Computed values

HfZrCu6 [Pmm2, #25], neutral Zr vacancy (V_Zr), 32-atom cell, from the pure elements by DFT-PBEsol => formation energy 2.73 eV
vanadium disilicide (VSi2) [P3_212, #153], vanadium-site Bi (Bi_V), 1 in 9 by DFT (LDA) (remark: doubtful: it includes the strain energy of another functional's geometry) => substitution energy 7.29 eV
NaTaN2 [I-42d, #122] by DFT-PBEsol => volume 15.5 Å³ per atom
YCu2Ga2 [I4/mmm], neutral Y-on-Ga antisite, 25-atom cell, from the pure elements by r2SCAN+SOC (remark: doubtful: it includes the strain energy of another functional's geometry) => formation energy 2.02 eV
VMo4Ge3 (101) [I4/mcm, #140], 10.9 Å film by DFT-PBEsol => work function 4.41 eV
Li2H6PtO6 [P-3, #147], nanosheet, 2 layers by DFT (r2SCAN) => electron affinity 1.26 eV
BaRhO6I (11-20) [P312, #149], 10.5 Å film by hybrid DFT (HSE06) => theoretical smallest direct gap 2.378 eV
Ti2Pt, (100)-oriented slab, about 8 Å thick by DFT-PBEsol => density of states within about 0.2 eV of the Fermi level 1.193 states/eV per atom
ZrCu2Zn [Fm-3m, #225] by r2SCAN+D3(BJ) => density of states within about 0.2 eV of the Fermi level 0.304 states/eV per atom, mean Fermi velocity 5.996 10⁵ m/s
strontium hafnate (SrHfO3) [R-3, #148], neutral Sr vacancy (V_Sr), 30-atom cell by vdW-DF2 => net spin moment of the cell 2 μB, largest spin moment on one atom 0.240 μB
Ta3Mo3C5N [P2, #3] by DFT (r2SCAN) => formation energy -0.40 eV per atom
CsLiTeBr4Cl2 [C2] by DFT-PBEsol => mean distance from Cl to its 2 nearest neighbours 2.536 Å, mean distance from Br to its 2 nearest neighbours 2.717 Å
Hf2Si [I4/mcm], Fe substituting for Hf, 1 in 16 by r2SCAN+rVV10 => substitution energy 2.27 eV
ScFeSi [P4/nmm] by DFT-PBEsol => density of states within about 0.4 eV of the Fermi level 0.868 states/eV per atom
Co2ZrSi2 [I4/mmm, #139], Co-site Ge (Ge_Co), 1 in 10 by PET-OMat-S (machine-learned potential) => substitution energy 2.30 eV
Ti6CN2O3 (100) [C2/m, #12], 6.4 Å film by DFT (r2SCAN) => density of states within about 0.2 eV of the Fermi level 0.503 states/eV per atom
Mg3Al2Cd16Te21 [Cm], far pair by AM05 => theoretical widest gap near the Fermi level 0.460 eV, theoretical gap between filled and empty levels 0.000 eV
Mg3RhAl3Si2 [P31m, #157], neutral Si-on-Mg antisite defect (Si_Mg), 54-atom cell by DFT (LDA) => density of states within about 0.4 eV of the Fermi level 0.335 states/eV per atom
L12 TaCo3, Ta-site Sn (Sn_Ta), 1 in 8 by r2SCAN+rVV10 => substitution energy 1.67 eV
Ta3Nb3Pt2 (10-10) [R32, #155], 10.5 Å film by r2SCAN+SOC => density of states within about 0.2 eV of the Fermi level 0.952 states/eV per atom
W2S5O [C2/m, #12] by DFT (r2SCAN) => density 4.186 g/cm³, mean distance to the nearest neighbour 2.111 Å, lattice constant a 8.051 Å, lattice constant b 9.053 Å, lattice constant c 5.923 Å, β of the conventional cell 91.33 °
WPdNi4 [F-43m, #216], neutral W vacancy (V_W), 24-atom cell by HSE12 => density of states within about 0.4 eV of the Fermi level 0.483 states/eV per atom
InGaSe3 [Cc, #9] by DFT-PBEsol (remark: without LO-TO splitting) => highest zone-center phonon frequency 267 cm⁻¹
Ti2IrPdCu2Al2 [P-4m2, #115], Pd-site Fe (Fe_Pd), 1 in 4 by r2SCAN+rVV10 => density of states within about 0.4 eV of the Fermi level 0.554 states/eV per atom